Task: estimate the DFT (r2SCAN) result for the Sc-Cu-Al compound Sc$_{3}$CuAl$_{2}$ (P4/mmm).
Answer: enthalpy of formation -0.41 eV/atom